With BEEF-vdW, we obtain for In4AuSb5 in Imm2 a DOS within ~0.4 eV of EF of 0.464 states/eV per atom.